Crystal, Functional, Remark, Harmonic heat capacity (500 K) [J/(g K)], Harmonic heat capacity (600 K) [J/(g K)]
"non-crystalline Sn–Ga–Zn–O (23.1 at.% Sn, 9.7 at.% Ga, 3.2 at.% Zn and 64 at.% O)", r2SCAN+rVV10, a learned potential made the glass, 0.478, 0.494
"non-crystalline Si–Al–O–N (21.1 at.% Si, 15.9 at.% Al, 56.7 at.% O and 6.3 at.% N)", r2SCAN+rVV10, a learned potential made the glass, 0.987, 1.05